Simulation summary

HSE06 predicts that Bi₂O₆Sr (No. 162) has a calculated least direct gap of 2.91 eV and a calculated band gap with spin-orbit coupling of 2.81 eV. As measured, Bi2O6Sr (P-31m) has an optical gap of 1.93 eV (diffuse reflectance). r2SCAN+rVV10 predicts that Ge₂S₂Sr (No. 164) has a density of 3.76 g/cm³, an energy above competing phases of 85 meV/atom, a cohesive energy of 4.32 eV/atom and a states at Fermi level of 0.03 per eV per atom. r2SCAN gives a (01-13)-oriented Ga₂MgN₂ surface (No. 156) (remark: may be polar) a surface energy of 1.58 J/m². r2SCAN predicts that the (111) surface of La3Ti4Si2N11 (P4bm) has a surface energy of 1.44 J/m². r2SCAN predicts that N₃Sr₂Y₂ (No. 166) has a shear modulus of 23 GPa and a Young's modulus of 61 GPa. r2SCAN, harmonic predicts that B₈DyNi₂Pa (No. 139) has a lowest optical phonon at Γ (negative if imaginary) by r2SCAN of 111 cm⁻¹, a highest phonon at Γ without the LO shift by r2SCAN of 1122 cm⁻¹, a lowest phonon among the waves that double the cell (negative if imaginary) by r2SCAN of 94 cm⁻¹, a most imaginary phonon (negative, or 0 if there is none) by r2SCAN of 0 cm⁻¹, a top of the phonon spectrum by r2SCAN of 1122 cm⁻¹ and a mean phonon frequency by r2SCAN of 470 cm⁻¹. r2SCAN+rVV10 gives the (11-20) surface of NbMo2Tc3 (P-3m1) a surface energy of 3.06 J/m². Boltzmann equation in the hybrid HSE06, with W's mass set to 88.9 gives WMoN4 (P-6m2) (temperature: 300, grain: 20, mass of: W, mass: 88.9) a mean lattice thermal conductivity at 300 K by the Boltzmann equation in HSE06, with one element's mass changed of 168.68 W/(m K), a lattice thermal conductivity in its best direction at 300 K by the Boltzmann equation in HSE06, with one element's mass changed of 169.96 W/(m K), a lattice thermal conductivity in its worst direction at 300 K by the Boltzmann equation in HSE06, with one element's mass changed of 168.04 W/(m K), a ratio of the best direction's lattice thermal conductivity to the worst's at 300 K by the Boltzmann equation in HSE06, with one element's mass changed of 1.01, a mean lattice thermal conductivity with one isotope of each element at 300 K by the Boltzmann equation in HSE06, with one element's mass changed of 216.47 W/(m K) and a mean width of the phonons, as a share of their frequency, at 300 K by the Boltzmann equation in HSE06, with one element's mass changed of 0.20 %. r2SCAN+rVV10 gives a (20-25)-oriented 3R-calcium disilicide surface (No. 166) a work function of 3.84 eV. r2SCANh gives Ga3AlGeTe4 (P1) a calculated band gap of 2.01 eV. r2SCAN+rVV10 predicts that Ba₃Cu₂Pd₂ (No. 166) has a shear modulus of 9 GPa and a Young's modulus of 23 GPa. r2SCAN, Reuss's bound at 300 K predicts that Os₁₅PdSi₁₆ (No. 146) has a Reuss bulk modulus at 300 K by r2SCAN of 199.6 GPa.